First-principles data

formula; symmetry; method; result
La3FeBi; R3m; r2SCAN+rVV10; states at Fermi level with spin-orbit coupling 0.80 per eV per atom
triclinic CuAuSn3; P-1, No. 2; r2SCAN; states at Fermi level with spin-orbit coupling 0.42 per eV per atom
MnSnTe2; R-3m; r2SCAN+rVV10; states at Fermi level with spin-orbit coupling 0.05 per eV per atom
Hf3TiZn2; P4/mmm; r2SCAN; "states at Fermi level with spin-orbit coupling 0.63 per eV per atom; cohesive energy with spin-orbit coupling 4.43 eV/atom"